First-principles data

## an adlayer of Cp on Si/Ti-terminated C54-TiSi2(131) (axes a < b < c), 1.84 nm² cell
rev-vdW-DF2 results
work function at a coverage of 0.5 per nm²: 4.28 eV
q_Bader per adsorbate (average, 0.5 nm⁻²): -0.47 e
work function at a coverage of 1.1 per nm²: 4.22 eV
q_Bader per adsorbate (average, 1.1 nm⁻²): -0.49 e
work function at a coverage of 1.6 per nm²: 4.18 eV
q_Bader per adsorbate (average, 1.6 nm⁻²): -0.49 e

## Pt2Si (space group I4/mmm), suspended (101)-oriented film, 1.65 nm in thickness,, 15 atomic layers, both faces Pt-terminated and cut 0.82 Å above the next Si layer
r²SCAN results
remark: this method missed its lab check on elements' work functions
WF: 4.99 eV

## RuSi (space group Pm-3m), free-standing [110] NW (diameter 0.96 nm), 24 atoms per repeat, as Ru12Si12
r²SCAN results
remark: this method missed its lab check on elements' work functions
WF: 4.44 eV

## Al2Au (space group Fm-3m), free-standing [110] NW (diameter 0.77 nm), 11 atoms per repeat, as Al7Au4
PBEsol on rescaled r2SCAN geometries results
remark: this method missed its lab check on elements' work functions
WF: 4.27 eV

## initially bare ZrN(100) with 1.2 N per nm² removed and 3 F put in place of each, 0.84 nm² cell
r2SCAN+rVV10 results
surface work function: 3.55 eV
Φ(modified) − Φ(unmodified): 1.26 eV

## TaSi2 (space group P6_222), suspended (10-11)-oriented film, 0.43 nm in thickness,, 11 atomic layers, both faces Si-terminated and cut 0.67 Å above the next Si layer
r²SCAN results
remark: this method missed its lab check on elements' work functions; magnetic here, unlike the bulk, perhaps spuriously
WF: 4.98 eV

## H-covered Co(0001) at a coverage of 4.8 H atoms/nm², starting from the clean surface, 0.63 nm² cell
rev-vdW-DF2//r2SCAN+rVV10 results
remark: r2SCAN+rVV10 missed its lab check on level shifts
surface work function: 5.19 eV
Φ(modified) − Φ(unmodified): -0.05 eV

## adlayer of NiCp on Al-terminated NiAl(100), 1.49 nm² cell
rev-vdW-DF2 results
work function at a coverage of 2.7 per nm²: 3.46 eV
q_Bader per adsorbate (average, 2.7 nm⁻²): -1.39 e
work function at a coverage of 3.3 per nm²: 3.39 eV
q_Bader per adsorbate (average, 3.3 nm⁻²): -1.42 e
work function at a coverage of 4.0 per nm²: 3.66 eV
q_Bader per adsorbate (average, 4.0 nm⁻²): -1.41 e